{"compound": "protolytic cleavage of a ligand from ZrCl4 by CH3CH(CH3)OH yielding Zr(CH3CH(CH3)O)Cl3 and HCl in the gas phase", "method": "r2SCAN-D4//ωB97X-D3(BJ)", "remark": "the same calculation in ωB97M-V missed its lab check on activation energies; the saddle lies below the separated products", "Δ‡H at 298 K (singlet PES, referenced to separated reactants) [kJ/mol]": -15.0}
{"compound": "Ga-Zn-O in the amorphous phase (Ga:Zn at. ratio 2:1)", "system": "Zn atom (bonded to 4 O; 2.14 Å from the defect) at an O vacancy (charge 0; the missing O was bonded to 2 Ga and 1 Zn; nearest metals Ga at 1.4 Å, Ga at 1.7 Å, Zn at 2.1 Å, Ga at 3.5 Å and Ga at 3.8 Å)", "method": "r2SCAN", "remark": "such values missed their lab check; a learned potential made the glass", "zinc-67 quadrupolar coupling C_Q [MHz]": 33.7, "quadrupole asymmetry parameter η": 0.48}
{"compound": "In-Ga-O in the amorphous phase (In:Ga at. ratio 2:1)", "system": "14 O atoms (those within 4 Å of the defect) at an O vacancy holding two H (charge 0; as two H on metals; the missing O was bonded to 2 In and 2 Ga; nearest metals Ga at 2.0 Å, Ga at 2.0 Å, In at 2.6 Å, In at 2.6 Å and Ga at 3.5 Å)", "method": "r2SCAN", "remark": "not checked against measurements; a learned potential made the glass", "initial-state ⟨E_B(defect) − E_B(no defect)⟩ for the O 1s level of the same atoms [eV]": -0.07}
{"compound": "HCOOH* → CHOH* + O* on Ru(0001) with 1.3 chd per nm²", "system": "1.59 nm² cell, chd: 1,3-cyclohexadiene", "method": "RPBE//rev-vdW-DF2", "remark": "the search may have missed a lower arrangement of the layer; the clean surface's cell may differ in width", "change in transition-state energy from the clean surface, with both energies relative to the gas [eV]": 0.16}
{"compound": "C-type Sc2O3", "system": "Zr(Sc)–N(O) center, ground-state structure at each charge state q", "method": "DD-r2SCAN", "remark": "the supercell may bias an open shell's anisotropy; not checked against measurements", "biaxial strain coefficient of the defect formation energy ((001) plane, tensile positive), lowest value over all orientations, charge state +1, Fermi energy at the valence-band edge [meV/%]": -73, "(dE_f/dε_∥)_max over orientations, (001) biaxial strain, tension positive, q = +1, E_F = E_VBM [meV/%]": -36, "lowest slope of formation energy vs. tensile strain among defect orientations, uniaxial stress along [110], charge +1, Fermi level at the valence band maximum [meV/%]": -37, "upper limit over orientations of the formation energy vs. tensile strain slope, uniaxial stress along [110], charge +1, Fermi energy at the valence band edge [meV/%]": -13}
{"compound": "ordered Hf0.5Zr0.5O2", "space_group": "Pc", "system": "Ta(Hf)–La(Zr) center, polar orthorhombic phase, Hf and Zr in alternate (001) planes, charge +1, spin 1/2, about C1 symmetry, nucleus: O with 2 Zr at 2.03 to 2.18 Å and 1 Hf at 2.13 Å, 4.56 Å from the atom with the most spin", "method": "HSE06", "remark": "a lower, rearranged state exists", "Fermi contact hyperfine coupling a_iso of ¹⁷O [MHz]": -2.49, "¹⁷O dipolar hyperfine coupling T (A∥ = a_iso + 2T) [MHz]": -3.05, "¹⁷O quadrupole coupling constant [MHz]": 1.40, "η": 0.76, "net spin within the atom's Voronoi cell [electrons]": 0.017, "p contribution to the site's PAW-sphere spin magnetisation [electrons]": 0.015}
{"compound": "amorphous Ga-Zn oxide (Ga:Zn = 5:1)", "system": "O atom (bonded to 3 Ga; 3.66 Å from the defect) at an O vacancy (charge +2; the missing O was bonded to 3 Ga; nearest metals Ga at 2.2 Å, Ga at 2.3 Å, Ga at 2.4 Å, Ga at 2.9 Å and Ga at 3.3 Å)", "method": "r2SCAN", "remark": "not checked against measurements; a learned potential made the glass; without the cell's charged background, about 0.2 eV higher per unit of positive charge; with the core hole its sign may differ", "initial-state contribution to the O 1s binding energy shift from the average over O atoms in the defect-free film [eV]": 0.30, "initial-state contribution to the O 1s binding energy shift, referenced to the same atom with no defect present [eV]": 0.33}
{"compound": "monoclinic ZrO2", "system": "Ti(Zr)–La(Zr) center, charge 0, spin 1/2, about C1 symmetry, nucleus: O with 1 Ti at 1.89 Å, 1 Zr at 2.14 Å, 1 O at 2.16 Å and 1 La at 2.50 Å, 2.16 Å from the atom with the most spin", "method": "HSE06", "remark": "a lower, rearranged state exists", "p contribution to the site's PAW-sphere spin magnetisation [electrons]": 0.280}
{"compound": "zincblende AlAs", "system": "H(i)–H(i) center, charge 0, atom: Al with 4 As at 2.45 to 2.49 Å, 2.3 Å from the defect", "method": "r2SCAN ΔSCF", "remark": "such values missed their lab check, which had only other elements; one k-point can split like atoms by about 0.3 eV", "Al 2p core-level shift (CLS) referenced to the ideal bulk crystal [eV]": 0.04, "initial-state component of the aluminum 2p XPS chemical shift, referenced to the defect-free host [eV]": 0.06, "ΔE_B(Al 2p) due to final-state effects (vs. the pristine host) [eV]": -0.02}
{"compound": "the reaction cod* → cyclo[CCH2CH2CHCHCH2CH2CH]* + H* on Al/Cu-terminated θ-CuAl2(101)", "system": "cod: 1,5-cyclooctadiene", "method": "harmonic transition-state theory on RPBE//rev-vdW-DF2", "remark": "the reactant is unbound in this method, so this means little", "log₁₀ of the forward rate constant k_f (s⁻¹) at 200 °C": -0.9, "log₁₀ of the forward rate constant k_f (s⁻¹) at 300 °C": 1.3, "log₁₀ of the forward rate constant k_f (s⁻¹) at 400 °C": 2.8}
{"compound": "cubic C", "space_group": "Fd-3m", "system": "O(C)–N(C) center, charge 0, spin 1/2, about Cs symmetry, nucleus: C with 3 C at 1.47 to 1.49 Å, with the most spin", "method": "r2SCAN on HSE06 geometries", "remark": "in a test radical the isotropic part was over 25% off the all-electron value", "isotropic ¹³C hyperfine coupling constant [MHz]": 221, "axial component b of the carbon-13 hyperfine tensor (A∥ = a + 2b) [MHz]": 79.4}
{"compound": "4H-SiC", "space_group": "P63mc", "system": "F on C's site next to Ge on Si's site, 4H polytype, charge +1, on the C site with 4 Si at 1.89 Å and the Si site with 4 C at 1.89 to 1.90 Å, atom: C with 3 Si at 1.88 to 1.91 Å and 1 Ge at 2.05 Å, 2.0 Å from the defect", "method": "HSE06 ΔSCF on r2SCAN geometries", "remark": "such values missed their lab check", "C 1s binding energy shift with respect to the corresponding site in the pristine bulk [eV]": 0.50, "C 1s core-level binding energy shift relative to the average over C sites in the perfect crystal [eV]": 0.53}
{"compound": "hexagonal GaN", "system": "Be(Ga)–Al(Ga) center, charge 0, Cs symmetry, local vibrational mode: the highest of 8", "method": "r2SCAN", "remark": "may lie within the host's longitudinal optical band", "kinetic energy distribution (KED) fraction for the Be atom in the defect": 0.43, "mode kinetic energy fraction on N at 1.72 Å from the defect Be atom (higher value of 2 such neighbors)": 0.12, "fraction of the mode's kinetic energy on an N atom 1.72 Å from the defect's Be (smaller fraction of 2 such atoms)": 0.11, "modal KE fraction (N neighbour, 1.73 Å from defect Be)": 0.05, "modal KE fraction (N neighbour, 1.88 Å from defect Al)": 0.02, "angle between the c axis and the displacement of the defect Be atom [deg]": 90}
{"compound": "gaseous Sn(tBu)(NMe2)3", "system": "name: (tert-butyl)tris(dimethylamido)tin", "method": "G0W0@ωB97X-D3(BJ)//ωB97X-D3(BJ)", "remark": "not checked against measurements", "negative of the energy of occupied level 8 relative to vacuum, counted from the highest, degenerate levels grouped [eV]": 13.2, "negative of the energy of occupied level 9 relative to vacuum, counted from the highest, degenerate levels grouped [eV]": 13.5, "negative of the energy of occupied level 10 relative to vacuum, counted from the highest, degenerate levels grouped [eV]": 13.8, "negative of the energy of occupied level 11 relative to vacuum, counted from the highest, degenerate levels grouped [eV]": 14.6, "negative of the energy of occupied level 12 relative to vacuum, counted from the highest, degenerate levels grouped [eV]": 15.0, "negative of the energy of occupied level 13 relative to vacuum, counted from the highest, degenerate levels grouped [eV]": 15.5}
{"compound": "In-Zn-O in the amorphous phase (In:Zn at. ratio 5:1)", "system": "Zn atom (bonded to 4 O; 3.94 Å from the defect) at an O vacancy holding two H (charge +2; as one H on metal and a hydroxyl; the missing O was bonded to 2 In and 1 Zn; nearest metals Zn at 1.9 Å, In at 2.3 Å, In at 2.5 Å, Zn at 2.7 Å and In at 3.4 Å)", "method": "r2SCAN", "remark": "such values missed their lab check; a learned potential made the glass; the sign means little, as η is near 1", "zinc-67 quadrupolar coupling C_Q [MHz]": 22.9, "quadrupole asymmetry parameter η": 0.91}
{"compound": "a Si dangling bond (backed by two O and one Si) near the interface of SiO2 on Si(110)", "system": "1.4 Å into the amorphous SiO2 from interface 1, total charge 0, reaction: Si-H + NH3 → Si-NH2 + H2", "method": "RPBE", "remark": "one path at one site in one model; an end point may not be fully relaxed; the path dips below its start; not checked against measurements", "ΔE = E_final − E_initial [eV]": -1.28}
{"compound": "In-Zn-O in the amorphous phase (In:Zn at. ratio 2:1)", "system": "O atom (bonded to 3 In and 1 Zn at 2.10 to 2.20 Å), quenched structure 4, no defects", "method": "r2SCAN", "remark": "such values missed their lab check; a learned potential made the glass", "C_Q(¹⁷O) [MHz]": 1.67, "quadrupole asymmetry parameter η": 0.39}
{"compound": "anatase TiO2 (I41/amd) with Cl on 1.56% of the O sites (9.1×10²⁰ cm⁻³)", "system": "periodic array of neutral dopants, at the undoped r2SCAN lattice, site symmetry m", "method": "r2SCAN", "remark": "not checked against measurements; another form is close in energy, and other methods may prefer it", "SOC-induced change in E_F − E_CBM (undoped host, rigid-band approximation, same electron concentration) [eV]": 0.000}
{"compound": "polar orthorhombic (Pca21) HfO2 with In on 6.25% of the cation sites and compensating vacancies on 1.56% of the O sites", "system": "(001) film at -2% biaxial strain, one quasi-random Hf30In2O63 cell, uniform polarization reversal with oxygen crossing the cation planes, through Pbcm", "method": "PBEsol", "remark": "the same calculation in r2SCAN+rVV10 missed its lab check; real films switch at far lower fields", "E_c (intrinsic, max. path slope, forward) [MV/cm]": 23.3, "backward-switching intrinsic E_c, from the steepest gradient of the energy–polarization path [MV/cm]": 22.1}
{"compound": "reaction TaHCp2* → TaH(Cp)* + (Cp)* on N-terminated ε-TaN(10-11)", "method": "r2SCAN+rVV10//rev-vdW-DF2", "remark": "the same calculation in rev-vdW-DF2 missed its lab check; an adsorbate's ring lies on the surface, and has nearly left its metal", "forward barrier E_a,fwd, referenced to the adsorbed reactant [eV]": 0.63}
{"compound": "ZnInGaO4", "space_group": "R3m", "system": "B on In's site, ordered model, charge +3, 1 unpaired electron, B relaxed off the site", "method": "r2SCAN", "B displacement from the ideal lattice site [Å]": 0.78}
{"compound": "otherwise H-covered Si(110)", "system": "band of the bend of SiH bonded to Ge and two Si (2 modes per cell) beside the reacting site before the step B2H6(g) → BH3* + BH3(g) (at two bonded surface atoms (bare Ge and bare Ge)), 1.3 nm² cell", "method": "r2SCAN+rVV10", "remark": "not checked against measurements", "absolute IR intensity A per cell (E-field perpendicular to the surface) [km/mol]": 1.3}
{"compound": "polar orthorhombic HfO2", "space_group": "Pca2_1", "system": "O(i) center, total magnetic moment 0 μB for q = +2 and 1 μB for q = +1, metastable configuration at q = +1", "method": "r2SCAN", "remark": "a lower electronic state was found; one charge is never the lowest (negative U); the carrier changes its orbital on the way; such barriers missed their lab check, and real ones can be far lower", "Marcus barrier for electron capture in charge state +2 [eV]": 0.27, "classical barrier to hole trapping by the defect in charge state +1, from configuration-coordinate curves [eV]": 0.12, "Marcus-theory energy barrier to hole capture, initial charge +1 [eV]": 0.17}
{"compound": "O-covered Nb(110) at a coverage of 6.5 O atoms/nm², starting from the clean surface", "system": "removal of one surface atom as NbO2(g), surface unit cell of 0.92 nm²", "method": "RPBE//r2SCAN+rVV10", "remark": "not checked against measurements; an upper bound", "removal energy at the easiest site found, with any ligands taken from the surface [eV]": 7.19}